Calculated properties

amorphous 2:3:1 indium-gallium-zinc oxide, O atom (bonded to 3 Ga at 1.82 to 1.91 Å), defect-free, quenched sample 6; HSE06 on r²SCAN geometries (remark: such values missed their lab check; a learned potential made the glass); C_Q(¹⁷O) 5.32 MHz
pristine (111) facet of Al, ordered monolayer of the sulfonic acid C8H18O3S (R-SO3H → RSO3* + ½ H2, R = octyl), 4.15 molecules per nm², 2 per cell; r²SCAN+rVV10 on rev-vdW-DF2 geometries (remark: not checked against measurements); work function Φ of the uncoated substrate 4.15 eV